DFT results

We ran r2SCAN+rVV10 + SOC on Sc_Mo defect in a free-standing 2H-MoS2 monolayer (remark: such values missed their lab check) and found that its charge-state transition level (2-/-) referenced to the VBM is 1.83 eV, its charge-state transition level (2-/-) under the CBM is -0.10 eV and its defect level ε(-1/-2) with respect to the vacuum level is -4.30 eV.
When Ti incorporated on the Hf sublattice (Ti(Hf)) in HfO2 (Pca21) (spin magnetic moments of 0 and 1 μB in charge states 0 and -1, respectively) is calculated with DD-r2SCAN, the charge-state transition level (-/0) referenced to the VBM is 4.01 eV and the charge-state transition level (-/0) under the CBM is 2.87 eV.
When S on O's site in β-Ga2O3 (C2/m) (on the 4i site with 3 Ga neighbours at a mean 1.91 Å) is calculated with G0W0@r2SCAN + r2SCAN relaxation energies (remark: the host's gap may be too narrow; not converged with the cell's size; not checked against measurements), the charge-state transition level (0/2+) referenced to the VBM is 1.66 eV.
When adsorbed K atom (K_ad) on free-standing monolayer 1T-PtSe2 is calculated with HSE06 (remark: depends on the cell's size; such values missed their lab check), the charge-state transition level (0/+) referenced to the VBM is 1.52 eV, the charge-state transition level (0/+) under the CBM is 0.46 eV, the defect level ε(+1/0) with respect to the vacuum level is -4.62 eV, the charge-state transition level (-/0) referenced to the VBM is 2.25 eV, the charge-state transition level (-/0) under the CBM is -0.27 eV and the defect level ε(0/-1) with respect to the vacuum level is -3.88 eV.
We ran G0W0@r2SCAN + r2SCAN+rVV10 relaxation energies on Er on W's site in 2H-WS2 (P63/mmc) (remark: the carriers may be the host's own; not converged with the cell's size; not checked against measurements; 4f levels left out) and found that its charge-state transition level (2-/-) referenced to the VBM is 0.97 eV.
We ran HISS on Ge incorporated on the N sublattice (Ge(N)) in beta-Si3N4 (N site with 3 Si ligands, mean bond length 1.74 Å, net spin moment 1 μB when the charge is -2 and 0 μB when it is -3) (remark: it has rearranged away from the named sites; one charge is never the lowest (negative U); this method missed its lab check) and found that its charge-state transition level (3-/2-) referenced to the VBM is 5.80 eV and its charge-state transition level (3-/2-) under the CBM is 0.83 eV.
When N on C's site next to a vacancy of C in 3C-SiC (F-43m) (in its lowest form at each charge) is calculated with HSE06 (remark: not checked against measurements), the charge-state transition level (-/0) referenced to the VBM is 2.16 eV, the shift per unit pressure of the (0/-1) defect level measured from the valence band edge, ET − EV is 7 meV/GPa and the ∂(E_CBM − ε(0/-1))/∂P is -9 meV/GPa.
We ran r2SCAN+rVV10 with HSE06 band edges on Mo incorporated on the Sn sublattice (Mo(Sn)) in alpha-SnO (remark: an unsure finite-size correction; less sure for a partly filled d or f shell; this method missed its lab check) and found that its charge-state transition level (0/+) referenced to the VBM is 0.20 eV and its charge-state transition level (0/+) under the CBM is 0.07 eV.
When Se-for-N substitution in a suspended h-BN monolayer is calculated with r2SCAN+rVV10 + SOC (remark: such values missed their lab check), the charge-state transition level (0/+) referenced to the VBM is 2.50 eV, the defect level ε(+1/0) with respect to the vacuum level is -3.54 eV, the charge-state transition level (-/0) referenced to the VBM is 3.98 eV and the defect level ε(0/-1) with respect to the vacuum level is -2.06 eV.
We ran HSE06 on Al incorporated on the Ge sublattice (Al(Ge)) in α-GeTe (remark: spin-orbit coupling matters here, and is left out; a charge may not be stable; this method missed its lab check) and found that its charge-state transition level (0/+) referenced to the VBM is 0.24 eV, its charge-state transition level (0/+) under the CBM is 0.49 eV, its charge-state transition level (-/0) referenced to the VBM is 0.38 eV and its charge-state transition level (-/0) under the CBM is 0.35 eV.
We ran DD-r2SCAN on a Se–Se defect pair (Se(Si)–Se(Si)) in diamond cubic Si (spin magnetic moments of 1 and 0 μB in charge states +1 and 0, respectively) and found that its charge-state transition level (0/+) referenced to the VBM is 0.95 eV and its charge-state transition level (0/+) under the CBM is 0.20 eV.
When Sc incorporated on the Al sublattice (Sc(Al)) in α-Al2O3 is calculated with G0W0@r2SCAN + r2SCAN relaxation energies (remark: less sure for a partly filled d or f shell; the host's gap may be too narrow; a doubtful quasiparticle; not converged with the cell's size; not checked against measurements), the charge-state transition level (-/0) referenced to the VBM is 8.44 eV.